Crystal, Symmetry, Functional, Remark, Result
orthorhombic ordered AlSBr0.5I0.5, "Pmm2, #25", r2SCAN+D4, doubtful, harmonic average of the effective mass of holes over crystal directions 0.486 mₑ
triclinic Mo2Y5LaO12, "P1, #1", r2SCAN, doubtful, harmonic average of the effective mass of holes over crystal directions 4.498 mₑ
rhombohedral Zn3BeSTe3, "R3m, #160", mTASK, -, harmonic average of the effective mass of holes over crystal directions 0.380 mₑ
rhombohedral Al3In2Sc2N7, "R3m, #160", PBEsol, -, harmonic average of the effective mass of holes over crystal directions 0.620 mₑ; shear modulus (VRH average) 139.7 GPa; E_Hill 345.4 GPa; c11 420.6 GPa; c12 134.6 GPa
monoclinic ordered Cd0.5Zn0.5Te0.25S0.75, "Cm, #8", r2SCAN+D4, doubtful, harmonic average of the effective mass of holes over crystal directions 0.483 mₑ
orthorhombic ordered Rb0.5Na0.5Mg0.75Zn0.25As, "Fmm2, #42", PBEsol, -, harmonic average of the effective mass of holes over crystal directions 0.531 mₑ; shear modulus (VRH average) 14.82 GPa; E_Hill 36.72 GPa; maximum phonon frequency at Γ (simulation cell) 330.3 cm-1; ΔE_mix vs. P4mm RbNaMg2As2 and P4mm RbNaZn2As2 0.479 meV atom⁻¹; Poisson's ratio νH in the Hill approximation 0.239
orthorhombic ZnSiPBi, "I2_12_12_1, #24", r2SCAN, doubtful: the gap is so narrow that the bands may be inverted, harmonic average of the effective mass of holes over crystal directions 0.082 mₑ
Al5PAs2Sb2, Imm2, PBEsol, -, harmonic average of the effective mass of holes over crystal directions 0.345 mₑ; shear modulus (VRH average) 35.62 GPa; E_Hill 90.55 GPa; Poisson's ratio νH in the Hill approximation 0.271; calculated Vickers hardness (empirical relation) 5.378 GPa
In2SSe2, Imm2, TASK, doubtful, harmonic average of the effective mass of holes over crystal directions 1.393 mₑ
monoclinic LaBa2AsO6, "C2/m, #12", r2SCAN, doubtful, harmonic average of the effective mass of holes over crystal directions 1.746 mₑ
MgZnHg2S4, Cm, PBEsol, -, harmonic average of the effective mass of holes over crystal directions 0.222 mₑ
tetragonal ordered NaIn0.5Ga0.5S2, "I-4, #82", AK13, -, harmonic average of the effective mass of holes over crystal directions 1.327 mₑ
monoclinic HfTl2Cl2Br4, "C2/m, #12", r2SCAN, doubtful, harmonic average of the effective mass of holes over crystal directions 1.020 mₑ
Ca2PtO4, Pbam, r2SCAN, doubtful, harmonic average of the effective mass of holes over crystal directions 2.080 mₑ
monoclinic ordered Al0.25Ga0.75As0.5Sb0.5, "C2, #5", r2SCAN, -, harmonic average of the effective mass of holes over crystal directions 0.135 mₑ; maximum phonon frequency at Γ (simulation cell) 346.4 cm-1; ΔE_mix vs. I-42d Al2AsSb and I-42d Ga2AsSb 3.051 meV atom⁻¹
monoclinic ordered CuAlSe1.5Te0.5, "C2, #5", PBEsol, -, harmonic average of the effective mass of holes over crystal directions 0.274 mₑ; shear modulus (VRH average) 28.37 GPa; E_Hill 74.80 GPa; Poisson's ratio νH in the Hill approximation 0.319; isotropic aggregate VP 4.608 km/s